{"formula": "adsorbate-free Al(111) surface", "case": "ordered monolayer of the sulfonic acid C6H6O3S (R-SO3H → RSO3* + ½ H2, R = phenyl), surface density 4.84 molecules per nm², 2 in each cell", "xc": "rev-vdW-DF2", "remark": "this kind of calculation missed its lab check", "monolayer thickness (top atom of the uncoated surface to top atom of the molecules, excluding H) [angstrom]": 7.0}
{"formula": "adsorbate-free Rh(111) surface", "case": "ordered monolayer of the phosphonic acid C18H39O3P (R-PO(OH)2 → RPO3H* + ½ H2, R = octadecyl), surface density 4.6 molecules per nm², 2 in each cell", "xc": "rev-vdW-DF2", "remark": "this kind of calculation missed its lab check", "monolayer thickness (top atom of the uncoated surface to top atom of the molecules, excluding H) [angstrom]": 22.1}
{"formula": "bare Ti(0001)", "case": "ordered monolayer of the amine C18H39N (R-NH2 → RNH2*, R = octadecyl), 5.39 molecules per nm², 2 per cell", "xc": "rev-vdW-DF2", "remark": "this kind of calculation missed its lab check; r2SCAN+rVV10's magnetism here may be an artefact; without spin, though the layer may be magnetic", "monolayer thickness (top atom of the uncoated surface to top atom of the molecules, excluding H) [angstrom]": 24.3}
{"formula": "bare β-Ga2O3(010)", "case": "ordered monolayer of the sulfonic acid C10H5F17O3S (R-SO3H → RSO3* + H*, R = 1H,1H,2H,2H-perfluorodecyl, H* on a surface anion), 2.91 molecules per nm², 2 per cell", "xc": "rev-vdW-DF2", "remark": "this kind of calculation missed its lab check", "monolayer thickness (top atom of the uncoated surface to top atom of the molecules, excluding H) [angstrom]": 13.0}
{"formula": "adsorbate-free Ni(111) surface", "case": "ordered monolayer of C6H6O (R-OH → RO* + ½ H2, R = phenyl), surface density 3.21 molecules per nm², 1 in each cell", "xc": "rev-vdW-DF2", "remark": "this kind of calculation missed its lab check", "monolayer thickness (top atom of the uncoated surface to top atom of the molecules, excluding H) [angstrom]": 3.6}
{"formula": "bare RuO2(110)", "case": "ordered monolayer of the thiol C12H26S (R-SH → RS* + H*, R = dodecyl, H* on a surface anion), 2.55 molecules per nm², 1 per cell", "xc": "rev-vdW-DF2", "remark": "this kind of calculation missed its lab check; r2SCAN+rVV10's magnetism here may be an artefact; without spin, though the layer may be magnetic", "monolayer thickness (top atom of the uncoated surface to top atom of the molecules, excluding H) [angstrom]": 7.9}
{"formula": "adsorbate-free Ir(111) surface", "case": "ordered monolayer of the phosphonic acid C12H24F3O3P (R-PO(OH)2 → RPO3H* + ½ H2, R = 12,12,12-trifluorododecyl), surface density 3.93 molecules per nm², 1 in each cell", "xc": "rev-vdW-DF2", "remark": "this kind of calculation missed its lab check", "monolayer thickness (top atom of the uncoated surface to top atom of the molecules, excluding H) [angstrom]": 15.0}
{"formula": "bare rutile SnO2(110)", "case": "ordered monolayer of the thiol C11H25NS (R-SH → RS* + H*, R = 11-aminoundecyl, H* on a surface anion), 3.11 molecules per nm², 2 per cell", "xc": "rev-vdW-DF2", "remark": "this kind of calculation missed its lab check; sensitive to the slab's thickness", "monolayer thickness (top atom of the uncoated surface to top atom of the molecules, excluding H) [angstrom]": 10.0}
{"formula": "clean RuAl(110) surface", "case": "ordered monolayer of the thiol C11H24OS (R-SH → RS* + ½ H2, R = 11-hydroxyundecyl), surface density 5.32 molecules per nm², 2 in each cell", "xc": "rev-vdW-DF2", "remark": "this kind of calculation missed its lab check; r2SCAN+rVV10's magnetism here may be an artefact", "monolayer thickness (top atom of the uncoated surface to top atom of the molecules, excluding H) [angstrom]": 16.6}
{"formula": "adsorbate-free Cu(110) surface", "case": "ordered monolayer of the amine C18H39N (R-NH2 → RNH2*, R = octadecyl), surface density 5.58 molecules per nm², 1 in each cell", "xc": "rev-vdW-DF2", "remark": "this kind of calculation missed its lab check", "monolayer thickness (top atom of the uncoated surface to top atom of the molecules, excluding H) [angstrom]": 23.6}
{"formula": "H–Ge(111) (one H on each surface Ge)", "case": "ordered monolayer of the alkyne C10H18 (Ge-H* + R-C≡CH → Ge-CH=CHR*, R = octyl), surface density 3.61 molecules per nm², 1 in each cell", "xc": "rev-vdW-DF2", "remark": "this kind of calculation missed its lab check", "monolayer thickness (top atom of the uncoated surface to top atom of the molecules, excluding H) [angstrom]": 9.3}